Formula; Space group; Case; Functional; Remark; Result
zinc-blende AlSb; -; Si-on-Sb substitution, net charge -1 per defect, number density 1 x 10^20/cm^3, scattering by free charge carriers excluded; PBEsol (partly with r²SCAN force constants) + T-matrix and Boltzmann transport; the same calculation in r2SCAN missed its lab check on dopants that give free carriers; "mean phonon-defect scattering rate from the mass change alone (0.5 THz) 0.046 ns⁻¹; mean phonon-defect scattering rate from the mass change alone (1 THz) 0.79 ns⁻¹; mean phonon-defect scattering rate from the mass change alone (1.5 THz) 6.8 ns⁻¹; mean phonon-defect scattering rate from the mass change alone (2 THz) 29 ns⁻¹; mean phonon-defect scattering rate from the mass change alone (3 THz) 110 ns⁻¹"
β-Ga2O3; C2/m; N-on-O substitution, 3-fold O site (bonded to 2 tetrahedral Ga), q = +1, off-site N, without phonon–carrier scattering, defect density 1e20 cm⁻³; PBEsol (partly with r²SCAN force constants) + T-matrix and Boltzmann transport; "the same calculation in r2SCAN missed its lab check on dopants that give free carriers; the longest shear waves are probably too slow"; mean phonon-defect scattering rate from the mass change alone (1 THz) 6.8e-05 ns⁻¹
bixbyite In2O3; -; S-on-O substitution, with 1 × 10²⁰ cm⁻³ of charge-neutral defects; HSE06 (partly with r²SCAN force constants) + T-matrix and Boltzmann transport; the same calculation in r2SCAN missed its lab check; "mean phonon-defect scattering rate from the mass change alone (0.5 THz) 0.00028 ns⁻¹; mean phonon-defect scattering rate from the mass change alone (1 THz) 0.0044 ns⁻¹; mean phonon-defect scattering rate from the mass change alone (1.5 THz) 0.022 ns⁻¹; mean phonon-defect scattering rate from the mass change alone (2 THz) 0.069 ns⁻¹; mean phonon-defect scattering rate from the mass change alone (3 THz) 0.27 ns⁻¹; mean phonon-defect scattering rate from the mass change alone (4 THz) 0.34 ns⁻¹"
alpha-Al2O3; R-3c; Fe on Al's site, neutral, 5 unpaired electrons, 1e20 defects/cm³; r²SCAN + T-matrix and Boltzmann transport; "this method missed its lab check; leaves out scattering by the defect's spin or reorientation"; "mean phonon-defect scattering rate from the mass change alone (2 THz) 0.089 ns⁻¹; mean phonon-defect scattering rate from the mass change alone (3 THz) 0.55 ns⁻¹; mean phonon-defect scattering rate from the mass change alone (4 THz) 2.4 ns⁻¹; mean phonon-defect scattering rate from the mass change alone (6 THz) 39 ns⁻¹; mean phonon-defect scattering rate from the mass change alone (8 THz) 73 ns⁻¹; mean phonon-defect scattering rate from the mass change alone (12 THz) 34 ns⁻¹"
4H-SiC; -; Zn-on-C substitution, 4H, C(h) site, charge state +1, 3 unpaired electrons, free-carrier scattering neglected, defect concentration 1×10²⁰ cm⁻³; HSE06 (partly with r²SCAN force constants) + T-matrix and Boltzmann transport; "the same calculation in r2SCAN missed its lab check on dopants that give free carriers; leaves out scattering by the defect's spin or reorientation; from a small supercell, whose images affect the defect strongly"; "mean phonon-defect scattering rate from the mass change alone (2 THz) 0.29 ns⁻¹; mean phonon-defect scattering rate from the mass change alone (3 THz) 1.8 ns⁻¹; mean phonon-defect scattering rate from the mass change alone (4 THz) 7.8 ns⁻¹; mean phonon-defect scattering rate from the mass change alone (6 THz) 120 ns⁻¹; mean phonon-defect scattering rate from the mass change alone (8 THz) 120 ns⁻¹; mean phonon-defect scattering rate from the mass change alone (12 THz) 56 ns⁻¹"
zinc-blende GeSi; -; Mg-on-Ge substitution, ordered host, 1×10²⁰ defects per cm³ in charge state -2, excluding free-carrier scattering; r²SCAN + T-matrix and Boltzmann transport; "this method missed its lab check on dopants that give free carriers; the change in the bonds probably reaches beyond the atoms calculated; the real, disordered material conducts heat much less well"; "mean phonon-defect scattering rate from the mass change alone (0.5 THz) 0.0042 ns⁻¹; mean phonon-defect scattering rate from the mass change alone (1 THz) 0.068 ns⁻¹; mean phonon-defect scattering rate from the mass change alone (1.5 THz) 0.35 ns⁻¹; mean phonon-defect scattering rate from the mass change alone (2 THz) 1.2 ns⁻¹; mean phonon-defect scattering rate from the mass change alone (3 THz) 11 ns⁻¹; mean phonon-defect scattering rate from the mass change alone (4 THz) 45 ns⁻¹"
zinc-blende AlAs; F-43m; Sn-on-Al substitution, net charge +1 per defect, number density 1 x 10^20/cm^3, scattering by free charge carriers excluded; r²SCAN + T-matrix and Boltzmann transport; this method missed its lab check on dopants that give free carriers; "mean phonon-defect scattering rate from the mass change alone (0.5 THz) 0.025 ns⁻¹; mean phonon-defect scattering rate from the mass change alone (1 THz) 0.53 ns⁻¹; mean phonon-defect scattering rate from the mass change alone (1.5 THz) 5.0 ns⁻¹; mean phonon-defect scattering rate from the mass change alone (2 THz) 50 ns⁻¹; mean phonon-defect scattering rate from the mass change alone (3 THz) 45 ns⁻¹; mean phonon-defect scattering rate from the mass change alone (4 THz) 30 ns⁻¹"
zinc-blende BP; -; F-on-P substitution, charge q = 0, with off-site relaxation of F, n_def = 1×10²⁰ cm⁻³; PBEsol (partly with r²SCAN force constants) + T-matrix and Boltzmann transport; "the same calculation in r2SCAN missed its lab check; from a small supercell, whose images affect the defect strongly"; "mean phonon-defect scattering rate from the mass change alone (1.5 THz) 0.0056 ns⁻¹; mean phonon-defect scattering rate from the mass change alone (2 THz) 0.018 ns⁻¹; mean phonon-defect scattering rate from the mass change alone (3 THz) 0.093 ns⁻¹; mean phonon-defect scattering rate from the mass change alone (4 THz) 0.31 ns⁻¹; mean phonon-defect scattering rate from the mass change alone (6 THz) 2.2 ns⁻¹; mean phonon-defect scattering rate from the mass change alone (8 THz) 10 ns⁻¹"